Calculated properties

Within r²SCAN, the Mo3Si4(001) surface [I4/mmm] (slab: large) is found to have a r²SCAN ΔE_ads(O) of -0.46 eV.
The (010) surface of ZrPdGa2 [Pnma] was studied in r²SCAN, where its surface energy σ equals 1.66 J m⁻².